DFT results

## Mg2Y (001) surface in #141, 20.6 Å film
DFT-LDA results
remark: doubtful: it includes the strain energy of another functional's geometry
surface energy γ: 1.0 J/m2